WV2C2Si [P63/mmc, No. 194], on the lattice of WTi2C2Si
functional: HSE06
D(E) averaged from about 0.4 eV below to about 0.4 eV above E_F: 0.642 states/eV per atom

In2AlGaN3P [Cm, No. 8]
functional: r2SCAN
formation energy: -0.4 eV per atom

CuYCl4 [I-4, No. 82]
functional: r2SCAN
ρ: 2.880 g/cc
average nearest-neighbor distance: 2.346 Å
average Y-site bond length (4 nearest neighbors): 2.524 Å

Mn3Ge [I4/mmm, No. 139], +0.5% biaxial strain in the (100) plane
functional: EV93
remark: not the ground state
magnetic moment per atom: 1.2 μB per atom
observed: unstrained Mn3Ge (D0_22, I4/mmm): saturation moment per atom 0.23 μB (298 K, composition Mn3.4Ge)

1T-VS2 [P-3m1], +2.4% uniaxial strain along [11-20], other dimensions held
functional: LDA
magnetic moment per atom: 0.0 μB per atom

CaRhSi [P4/nmm, No. 129]
functional: HSE06
volume: 20 A^3/atom

SrTlClBr2 [P21/m, No. 11]
functional: r2SCAN
ρ: 4.622 g/cc
average nearest-neighbor distance: 3.061 Å
cell length a: 7.678 Å
lattice parameter b: 4.755 Å
unit cell dimension c: 9.593 Å
angle β between the conventional lattice vectors a and c: 91.62 °

YLuNi2Sb2 [P-4m2]
functional: PBEsol
average lattice thermal conductivity at room temperature: 6.649 W/m·K
κ_L perpendicular to c at room temperature: 6.771 W/m·K
lattice thermal conductivity κ_L along c at room temperature: 6.404 W/m·K
directionally averaged lattice thermal conductivity at room temperature without isotope scattering: 6.747 W/m·K